DFT results

Task: estimate the DFT-r2SCAN result for the (112) surface of ScZrNi4B4C2 in P4/mmm (no spin).
Answer: work function 4.49 eV

Task: estimate the DFT-r2SCAN result for an AsPd₅Sc(001) slab in P4/mmm.
Answer: work function 5.15 eV